Computed values

* wolframite-type MgMoO4 (P2/c), (010) surface: r2SCAN+rVV10 ionization potential (IP) 7.16 eV
* tetragonal CsGe4Li12Na3O16 (001) surface (No. 87): DFT-r2SCAN ionization potential (IP) 5.23 eV
* rhombohedral BBiS3 (0001) surface (No. 148): r2SCAN+rVV10 ionization potential (IP) 6.37 eV
* monoclinic AuClO12Ti6 (100) surface (No. 15): DFT-r2SCAN ionization potential (IP) 6.31 eV
* rhombohedral CrS2Tl (0001) surface (No. 166): r2SCAN+rVV10 ionization potential (IP) 3.71 eV
* emplectite BiCuS2 (001) surface: r2SCAN+rVV10 ionization potential (IP) 5.44 eV
* tetragonal AgInTe4Zn2 (102) surface (No. 121): r2SCAN+rVV10 ionization potential (IP) 5.34 eV
* orthorhombic PdS2 (Pbca), (001) surface: DFT-r2SCAN ionization potential (IP) 5.20 eV
* monoclinic Ag2Mo4S9 (001) surface (No. 4): r2SCAN+rVV10 ionization potential (IP) 5.42 eV
* chair graphane (CH), (0001) slab: DFT-r2SCAN ionization potential (IP) 4.82 eV
* B2 strontium oxide (221) surface: DFT-r2SCAN ionization potential (IP) 2.70 eV
* rhombohedral perovskite lanthanum aluminate (10-14) surface: DFT-r2SCAN ionization potential (IP) 6.43 eV
* wurtz-kesterite Li2S4SnZn (010) surface: DFT-r2SCAN ionization potential (IP) 6.50 eV
* monoclinic strontium lanthanum aluminate (100) surface (No. 12): DFT-r2SCAN ionization potential (IP) 4.06 eV
* RbBa2VO5 (I4/mcm), (100) surface: DFT-r2SCAN ionization potential (IP) 3.39 eV
* monoclinic CaMgP4SiSn (010) surface (No. 7): DFT-r2SCAN ionization potential (IP) 4.77 eV
* monoclinic CdMg2Te3 (010) surface (No. 9): r2SCAN+rVV10 ionization potential (IP) 6.00 eV
* rhombohedral thallium bismuth sulfide (0001) surface (No. 166): DFT-r2SCAN ionization potential (IP) 4.42 eV
* monoclinic lithium metatitanate (13-3) surface: DFT-r2SCAN ionization potential (IP) 6.20 eV
* triclinic CeHf3O8 (11-2) surface (No. 2): DFT-r2SCAN ionization potential (IP) 6.88 eV
* rhombohedral Ca4MgTe5 (01-12) surface (No. 166): r2SCAN+rVV10 ionization potential (IP) 5.19 eV
* chalcopyrite zinc silicon nitride (110) surface: DFT-r2SCAN ionization potential (IP) 6.08 eV
* orthorhombic HfO4Sr2 (001) surface (No. 61): DFT-r2SCAN ionization potential (IP) 4.29 eV
* AgCO2 (P21/c), (10-2) surface: DFT-r2SCAN ionization potential (IP) 5.82 eV